First-principles data

| Compound | Symmetry | Functional | Elastic stiffness C11 [GPa] | Elastic stiffness C12 [GPa] | Elastic stiffness C13 [GPa] | Elastic stiffness C33 [GPa] | Elastic stiffness C44 [GPa] | Elastic stiffness C14 [GPa] |
|---|---|---|---|---|---|---|---|---|
| Sc3Ru4Sb | R-3m | DFT (r2SCAN) | 263 | 120 | 127 | 261 | 86.3 | 14.6 |
| SrCaPdZn | R3m | r²SCAN+rVV10 | 63.4 | 36.5 | 14.9 | 32.2 | 8.3 | 3.1 |